Calculated properties

crystal & space group & case & functional & E_f [eV] \\
\hline
La5Pd5Zn2 & C2/m, monoclinic & V(Zn)⁰ center, 36 atoms per supercell, pure elements as reference & PET-MAD-S 1.6 (machine-learned potential) & 0.8 \\
Y3Sn7 & Cmmm, orthorhombic & V(Sn)⁰ center (site 2 of 4), 30-atom host supercell, Y-rich regime & PET-OMAD-S (machine-learned potential) & 0.7 \\
TlGaO2 & Ima2, orthorhombic & V(Tl)⁰ center, 32 atoms per supercell, pure elements as reference & r2SCAN & 1.9 \\
Ti3WSi8 & C222, orthorhombic & V(Si)⁰ center (next to 5 Si, 4 Ti and 1 W), 24 atoms per supercell, pure elements as reference & r2SCAN & 1.9 \\